Simulation summary

DD-RSH-CAM gives As on Al's site in rhombohedral LaAlO3 (R-3c) (remark: r2SCAN misplaces the host's 4f levels; the host's gap may be too wide) a (0/2+) level relative to the valence band maximum of 4.68 eV and a (0/2+) level's depth below the conduction band minimum of 1.71 eV.